Computed values

crystal & space group & case & method & remark & result \\
\hline
Ti-Fe-Al compound Ti₃Fe₈Al & R3m, No. 160 & neutral vacant titanium site (next to 12 Fe and 4 Ti), 36-atom supercell & r2SCAN & doubtful & near-EF spin polarization -1.21 %; total spin moment ms of the cell 38.8 μB; largest on-site spin moment 2.193 μB \\
B2 VRu & - & (110)-oriented surface, 10.5 Å thick film & r2SCAN & - & N(E) within ~0.2 eV of EF 1.123 states/eV per atom \\
Zr₂NiAsP & P6₃/mmc, No. 194 & neutral antisite nickel on the arsenic sublattice, 30-atom supercell & r2SCAN & - & N(E) within ~0.4 eV of EF 0.407 states/eV per atom \\
Zr4CO & P2/m & neutral Zr vacancy (next to 1 C and 2 O), 24-atom cell, from the pure elements & PBEsol & - & ΔEf 3.15 eV \\
ordered Sr₁.₅Ca₀.₅NH & R3̄m, No. 166 & - & PET-OMAD-S (machine-learned potential) & - & E_form -0.74 eV per atom \\
strontium tantalum titanium oxide (Sr₃Ta₂TiO₉) & P3̄m1, No. 164 & nitrogen replacing oxygen (next to 2 Ta), N doping level: 11.1% & OFR2 & - & N(E) within ~0.4 eV of EF 0.179 states/eV per atom \\
Pt-Cu compound PtCu₄ & - & (001)-oriented slab, film thickness ~7 Å & HSE06 & - & calculated Eg 0.00 eV \\
calcium tin oxide (Ca₂SnO₄) & Pbam, No. 55 & phosphorus replacing oxygen (4-fold site), site fraction 1/16 & r2SCAN & - & energy of substitution 6.27 eV \\
ScPd7As2 & I4/mmm & - & PET-OMat-S (machine-learned potential) & without LO-TO splitting & highest optical phonon frequency at Γ 225 cm^-1 \\
FeSi2 & P4/mmm & (110) surface, 7.6 Å film & MACE-MPA-0 (machine-learned potential) & - & surface energy σ 1.59 J/m² \\
ordered Ga₀.₆₂₅Al₀.₃₇₅Sb & Amm2, No. 38 & - & HSE06 & - & calculated width of the largest electronic gap close to EF 1.199 eV; calculated HOMO-LUMO gap 1.199 eV \\
Ba-Ag-Zn-In compound Ba₂AgZn₃In₄ & P4̄m2, No. 115 & neutral antisite barium on the indium sublattice (site 2 of 3), 30-atom cell, chemical potentials of the pure elements & PBEsol & doubtful & ΔEf 0.88 eV \\